Simulation summary

At the r²SCAN+U+rVV10 level, copper peroxide (space group P2$_1$/c) shows a K$_0$ of 128 GPa.

According to r2SCAN, TiB (space group Immm) has a K$_0$ of 202 GPa.

According to r2SCAN, MnNi$_2$Pt$_3$(112) surface (space group Pmmm) has a surface energy per unit area of 1.88 J/m^2.

According to r²SCAN+D4, beta-aluminum telluride has a cell volume per atom of 33.6 A^3/atom.

At the r²SCAN+rVV10 level, Mg$_2$Sc$_2$SbN$_5$ (space group P-1) shows a cell volume per atom of 10.9 A^3/atom.

At the HSE06 level, monoclinic lanthanum tantalate (space group P2$_1$/c) shows a theoretical band-gap energy of 5.04 eV.

According to r²SCAN+rVV10, Bi$_2$Cd$_3$OF$_{10}$ (space group Pm) has a cell volume per atom of 13.5 A^3/atom.

According to PBEsol, low-temperature LaIr$_2$Si$_2$(001) surface has a surface energy per unit area of 1.51 J/m^2.

At the HSE06 level, RhSn$_{10}$Ge$_4$SbO$_{32}$ (space group F222) shows an E$_{form}$ of -1.59 eV/atom.

According to r²SCAN+rVV10, In9Sn7OTe15 (space group R3m) has an E$_{form}$ of -0.35 eV/atom.

According to r2SCAN, TlBa$_2$TaO$_6$(01-15) surface (space group R-3) has a surface energy per unit area of 1.07 J/m^2.

At the HSE06 level, CsCdAs (space group P6$_3$/mmc) shows a theoretical band-gap energy of 0.47 eV.

According to r2SCAN, KZnSiO$_2$(BO$_3$) (space group P6$_5$) (NSP calculation) has an E$_{form}$ of -2.36 eV/atom.

According to r2SCAN, RbPtTe (space group P2$_1$3) has a total magnetic moment per atom of 0.00 μB/atom.

According to r2SCAN, Hf$_9$N$_8$Te$_8$ (space group Pm) has a total magnetic moment per atom of 0.00 μB/atom.

At the r2SCAN level, CaPdBi (space group Pnma) shows a total magnetic moment per atom of 0.00 μB/atom.

According to r²SCAN+rVV10, Sr$_2$Ga$_2$Ge$_2$O(0001) surface (space group P6$_3$/mmc) has a surface energy per unit area of 0.66 J/m^2.

At the r²SCAN+U level, Cs$_2$Ba$_2$Mn$_3$TeO$_{12}$ (space group P-3m1) shows a maximum on-site magnetic moment of 2.55 Bohr magnetons, a magnetization of 0.00 T and a lowest energy among non-FM spin configurations, referenced to FM of -98 meV per magnetic atom.

According to r2SCAN, a neutral N vacancy in Zn6Sc5N9 (space group R-3m) (N-rich) has a formation energy of 0.36 eV.

According to r²SCAN+rVV10, Hg$_2$InBi$_5$ (space group Cm) has a Wulff shape elongation of 1.02, a Wulff shape flatness of 1.02, a proportion of the equilibrium particle surface occupied by the dominant facet type of 24 %, an area-weighted mean surface energy from the Wulff construction of 0.43 J/m^2, a formation energy E$_f$ of 5 nm NPs of 0.197 eV/atom and a Wulff shape sphericity Ψ of 0.96.

At the r2SCAN level, W$_6$Re$_8$Os (space group P4$_2$/mnm) shows a crystal density of 20.14 g/cm3, a cohesive energy of 7.72 eV/atom and a density of states at the Fermi level of 0.573 per eV per atom.

At the r2SCAN level, LaAl$_3$Te$_6$ (space group I422) shows a cell volume per atom of 34.0 A^3/atom.

At the r2SCAN level, Ba$_3$CrN$_3$(10-12) surface (space group P6$_3$/m) (NSP calculation) shows a surface energy per unit area of 0.62 J/m^2.

At the HSE06 level, Ca$_2$Mg$_2$ZrSi$_3$O$_{12}$ (space group I4$_1$/acd) shows a theoretical band-gap energy of 4.86 eV.